Compound	Symmetry	Theory	Remark	Net moment [μB per atom]
rhombohedral GaVO3	R-3	r2SCAN+U	-	0.00
As2TeS2	C2/c	optB86b-vdW	-	0.00
LiCuTe	P63mc	r2SCAN+rVV10	-	0.00
tetragonal VAsO4	I41md	r2SCAN+U	-	0.00
Co3SnSi	Pmc21	r²SCAN	the magnetic order is undecided	0.55
tetragonal V4CrGa3	P4/mmm	r²SCAN	-	0.00
monoclinic GaTi3O6	C2	r2SCAN+U	-	0.00
rhombohedral Sr4Ga6O9Cl8	R-3	r2SCANh	-	0.00